Simulation summary

When ThRu2Al10 (space group Cmcm) is calculated with r2SCAN meta-GGA, the volumetric mass density is 5.50 g cm⁻³, the formation energy with respect to competing phases is -47 meV/atom, the cohesive energy is 4.74 eV per atom and the electronic density of states at the Fermi level N(E<sub>F</sub>) is 0.19 per eV per atom.
When Ruddlesden–Popper Sn<sub>2</sub>Ba<sub>3</sub>O<sub>7</sub> is calculated with strained cells' stresses (r2SCAN), the longitudinal modulus M passed to AMSET is 217 GPa.
Experiment gives AlSb (F-43m) a band gap of 1.65 eV (300 K). We ran DD-RSH-CAM with spin-orbit coupling on wurtzite AlSb (space group No. 186) and found that its calculated electronic band gap is 1.47 eV.
When ZrTi2Fe9 (space group R-3m) is calculated with r2SCAN meta-GGA, the maximum local moment m<sub>max</sub> is 2.60 Bohr magnetons, the magnetization is 1.27 T and the magnitude of the spin polarization at the Fermi level is 8 %.
We ran Boltzmann equation in r2SCAN on rhombohedral Zn<sub>5</sub>Se<sub>4</sub>S (space group No. 160) and found that its wave-like tunneling fraction of the lattice thermal conductivity at 300 K from the Boltzmann transport equation with r2SCAN is 1.00 %, its κ<sub>L</sub>,max/κ<sub>L</sub>,min at 300 K (r2SCAN, BTE) is 1.18, its lattice thermal conductivity along the least conductive direction at 300 K (BTE, r2SCAN) is 13.35 W/m-K, its mean fractional phonon linewidth at T = 300 K from r²SCAN Boltzmann transport calculations is 1.30 % and its lattice thermal conductivity (κ<sub>xx</sub> + κ<sub>yy</sub> + κ<sub>zz</sub>)/3 at 300 K in r2SCAN is 15.0 W/m-K.
When Bi12TiO20 (space group I23) is calculated with r2SCANh, the high-frequency relative permittivity is 5.39, the minimum optical phonon frequency at q = 0 is 42 1/cm and the maximum phonon frequency ω<sub>max</sub> at Γ (with NAC) is 733 1/cm.
We ran r2SCAN, intrinsic part, bands filled at 300 K on Ta3C2 (space group Immm) and found that its r²SCAN intrinsic SHC for a spin current polarized along its flow direction is 148 ħ/e S/cm and its spin-Hall conductivity (SHC) at the r²SCAN level is -769 ħ/e S/cm.
We ran QSGW with the vertex on monoclinic InSbO<sub>4</sub> (space group No. 14) and found that its E<sub>g</sub> (QSGW with vertex corrections) is 4.09 eV and its smallest direct gap in vertex-corrected quasiparticle self-consistent GW is 4.09 eV.
When a (001)-oriented surface of orthorhombic Al<sub>2</sub>PbS<sub>4</sub> (space group No. 66) is calculated with r2SCAN+rVV10, the specific surface energy is 0.36 J m⁻².
When monoclinic SrGe<sub>2</sub>O<sub>5</sub> (space group No. 15) is calculated with r2SCAN meta-GGA, the volumetric mass density is 4.24 g cm⁻³, the formation energy with respect to competing phases is 51 meV/atom and the cohesive energy is 5.18 eV per atom.
We ran r2SCAN, for the best-conducting or the mean polarisation on Sc4Rh7As6 (space group Im-3m) (remark: above a zero of ε1 at 0.54 eV that is too damped to count) and found that its first plasmon energy E<sub>p</sub> (best-conducting or mean polarisation) is 20.15 eV.
When orthorhombic NiLi<sub>2</sub>F<sub>4</sub> (space group No. 74) is calculated with r2SCAN+U, the bulk elastic modulus is 69 GPa.